DFT results

[r²SCAN+U fit to orders, Monte Carlo] RbFeO2 (space group P41212), transition: Néel: T_N (fit to magnetic configurations) = 820 K
[r2SCAN] TlCl (space group Cmcm): density = 6.48 g cm⁻³, atomization energy per atom = 2.87 eV atom⁻¹; vs expt.: TlCl (Pm-3m): density 7004 kg/m³ (303 K), cohesive energy 117.5 kcal/mol (298 K)
[r2SCAN] HfOs2IrB (space group P4/mmm): density = 18.15 g cm⁻³, energy relative to competing phases = 122 meV/atom, atomization energy per atom = 7.68 eV atom⁻¹, N(E_F) = 0.21 per eV per atom
[AFQMC on cohesion (with the RPA's size correction)] α-Mg2C3: E_coh (AFQMC) = 5.06 eV atom⁻¹, relative correlation contribution to the cohesive energy = 32 %
[HSE06] BaPtC2 (space group P4/nmm): calculated band gap = 1.35 eV
[r2SCAN] LiYTe2 (space group I41/amd): average volume per atom = 29.1 Å3/atom
[r²SCAN+rVV10] Cs10Pt5C18Cl30 (space group P-3m1), non-spin-polarized: density = 3.94 g cm⁻³, atomization energy per atom = 4.56 eV atom⁻¹, N(E_F) = 0.01 per eV per atom
[r2SCAN] NaTl (space group Fd-3m): density = 7.19 g cm⁻³, energy relative to competing phases = -18 meV/atom, atomization energy per atom = 1.75 eV atom⁻¹, N(E_F) = 0.26 per eV per atom
[r2SCAN] Fe2HfN2 (space group P-3m1): density = 9.31 g cm⁻³, atomization energy per atom = 5.77 eV atom⁻¹, N(E_F) = 0.272 per eV per atom
[r2SCAN] LuCoB4 (space group Cmcm): magnetic moment per atom = 0.00 μB per atom
[r2SCAN] Ta3Cr3BP2 (space group P-62m): average volume per atom = 12.5 Å3/atom
[r2SCAN] CaAgPb (space group P63/mmc): bulk modulus K = 47 GPa
[r2SCAN] Eu2AlSiO6 (space group P4/mmm): ΔH_f = -3.27 eV atom⁻¹
[PBE] NaNiH3 (space group Pm-3m): density = 3.57 g cm⁻³, energy relative to competing phases = -1 meV/atom, atomization energy per atom = 2.69 eV atom⁻¹, N(E_F) = 0.17 per eV per atom
[PBE] SmZnGe (space group P63/mmc): ΔH_f = -0.69 eV atom⁻¹
[PBE] NiMn2Cl6 (space group P-31m): average volume per atom = 25.8 Å3/atom
[G0W0 with the Bethe-Salpeter equation (from r²SCAN)] Cs3Ca3H2Br7 (space group P4/mmm): calculated optical bandgap at the G0W0/BSE level = 5.55 eV, lowest zero-momentum exciton energy E_X (G0W0/BSE) = 5.55 eV, calculated exciton binding energy included in the optical gap = 1.01 eV
[r2SCAN] Gd2Os2O11 (space group I4/mmm): average volume per atom = 14.8 Å3/atom
[r2SCAN] KCoN (space group P42/mmc): ΔH_f = 0.07 eV atom⁻¹
[r²SCAN+U] α-NaVO2: calculated band gap = 1.03 eV
[PBEsol, Reuss's bound at 300 K] BaSiN2 (space group Cmce): Reuss lower bound on the bulk modulus at T = 300 K from GGA-PBEsol = 94.2 GPa
[r²SCAN+rVV10] Cs2PdBr4 (space group Cmce), no spin: average volume per atom = 35.7 Å3/atom
[HSE06] S2O3Cl4 (space group P-1): calculated band gap = 3.93 eV
[r²SCAN+rVV10] KClF2 (space group P4/mmm): magnetic moment per atom = 0.00 μB per atom